Simulation summary

formula  space group  functional  remark  static dielectric constant
Ag<sub>2</sub>InBS<sub>4</sub>  I-4, #82  GGA-PBEsol  doubtful  11
Zn2AsN3  Cmc21  GGA-PBEsol  -  11